crystal	space group	functional	remark	energy of mixing ΔE_mix (reference states: MgIn2Se2Te2 and MgIn2S2Te2, both in space group C2) [meV/atom]
MgIn2SeSTe2	P1	mBEEF	doubtful: it includes the strain energy of another functional's geometry	0.055